{"compound": "InAs (F-43m) with Te on 3.7% of the As sites (6.6×10²⁰ cm⁻³)", "system": "periodic array of neutral dopants, at the undoped r2SCAN+rVV10 lattice, no spin-orbit coupling", "method": "LAK on r2SCAN geometries", "remark": "not checked against measurements", "dopant-induced VB edge shift (host-core reference) [eV]": -0.058, "valence-band-edge spectral weight after doping [%]": 99, "fraction of the valence band edge state on tellurium [%]": 2.6, "doping-induced conduction band edge shift (aligned at the host cores) [eV]": -0.026, "Bloch character retained by the conduction band edge [%]": 99, "fraction of the conduction band edge state on tellurium [%]": 1.1}
{"compound": "heavily tin-doped silicon (Fd-3m, 3.12% of sites substituted, 1.5×10²¹ cm⁻³)", "system": "periodic array of neutral dopants, at the undoped r2SCAN lattice, no spin-orbit coupling", "method": "HSE06 on r2SCAN geometries", "remark": "not checked against measurements", "dopant-induced VB edge shift (host-core reference) [eV]": 0.069, "valence-band-edge spectral weight after doping [%]": 96, "fraction of the valence band edge state on tin [%]": 8.1, "doping-induced conduction band edge shift (aligned at the host cores) [eV]": -0.001, "Bloch character retained by the conduction band edge [%]": 98, "fraction of the conduction band edge state on tin [%]": 4.9}
{"compound": "ZnO (P63mc) with Ca on 2.78% of the Zn sites (1.2×10²¹ cm⁻³)", "system": "periodic array of neutral dopants, at the undoped r2SCAN lattice, no spin-orbit coupling", "method": "HSE06 on r2SCAN geometries", "remark": "not checked against measurements", "dopant-induced VB edge shift (host-core reference) [eV]": -0.010, "valence-band-edge spectral weight after doping [%]": 96, "fraction of the valence band edge state on calcium [%]": 0.2, "doping-induced conduction band edge shift (aligned at the host cores) [eV]": 0.076, "Bloch character retained by the conduction band edge [%]": 97, "fraction of the conduction band edge state on calcium [%]": 0.5}
{"compound": "silicon-doped InP (F-43m) with a dopant concentration of 3.1×10²⁰ atoms/cm³ (1.56% of the indium replaced)", "system": "periodic array of neutral dopants, at the undoped r2SCAN+rVV10 lattice, no spin-orbit coupling", "method": "LAK on r2SCAN geometries", "remark": "not checked against measurements", "dopant-induced VB edge shift (host-core reference) [eV]": -0.024, "valence-band-edge spectral weight after doping [%]": 97, "fraction of the valence band edge state on silicon [%]": 0.1, "doping-induced conduction band edge shift (aligned at the host cores) [eV]": -0.093, "Bloch character retained by the conduction band edge [%]": 90, "fraction of the conduction band edge state on silicon [%]": 2.5}
{"compound": "antimony-doped 3C-SiC (F-43m) with [Sb_Si] = 7.6×10²⁰ cm⁻³ (1.56% of that sublattice)", "system": "periodic array of neutral dopants, at the undoped r2SCAN lattice, no spin-orbit coupling", "method": "TASK on r2SCAN geometries", "remark": "not checked against measurements", "dopant-induced VB edge shift (host-core reference) [eV]": -0.032, "valence-band-edge spectral weight after doping [%]": 99, "fraction of the valence band edge state on antimony [%]": 0.6, "doping-induced conduction band edge shift (aligned at the host cores) [eV]": -0.062, "Bloch character retained by the conduction band edge [%]": 99, "fraction of the conduction band edge state on antimony [%]": 4.6}
{"compound": "β-phase Ga2O3 (C2/m) at a doping level of 1.6×10²¹ cm⁻³ (Ti substituting for 4.17% of the Ga atoms)", "system": "periodic array of neutral dopants, site beside 6 O, at the undoped r2SCAN lattice, site symmetry m, no spin-orbit coupling", "method": "r2SCAN", "remark": "not checked against measurements; dopant states pin the Fermi level, so the carrier count is an estimate", "dopant-induced VB edge shift (host-core reference) [eV]": -0.027, "valence-band-edge spectral weight after doping [%]": 99, "fraction of the valence band edge state on titanium [%]": 0.1, "VB edge exchange splitting (minority spin minus majority spin) [eV]": -0.001, "doping-induced conduction band edge shift (aligned at the host cores) [eV]": 0.117, "Bloch character retained by the conduction band edge [%]": 93}
{"compound": "β-phase Ga2O3 (C2/m) at a doping level of 1.6×10²¹ cm⁻³ (Sc substituting for 4.17% of the Ga atoms)", "system": "periodic array of neutral dopants, site beside 6 O, at the undoped r2SCAN lattice, site symmetry m, no spin-orbit coupling", "method": "TASK on r2SCAN geometries", "remark": "not checked against measurements", "dopant-induced VB edge shift (host-core reference) [eV]": -0.021, "valence-band-edge spectral weight after doping [%]": 99, "fraction of the valence band edge state on scandium [%]": 0.1, "doping-induced conduction band edge shift (aligned at the host cores) [eV]": 0.141, "Bloch character retained by the conduction band edge [%]": 96, "fraction of the conduction band edge state on scandium [%]": 0.5}
{"compound": "GaN (P63mc) with Si on 2.08% of the Ga sites (9.2×10²⁰ cm⁻³)", "system": "periodic array of neutral dopants, at the undoped r2SCAN lattice, no spin-orbit coupling", "method": "TASK on r2SCAN geometries", "remark": "not checked against measurements", "dopant-induced VB edge shift (host-core reference) [eV]": -0.047, "valence-band-edge spectral weight after doping [%]": 95, "fraction of the valence band edge state on silicon [%]": 0.2, "doping-induced conduction band edge shift (aligned at the host cores) [eV]": -0.061, "Bloch character retained by the conduction band edge [%]": 100, "fraction of the conduction band edge state on silicon [%]": 0.5}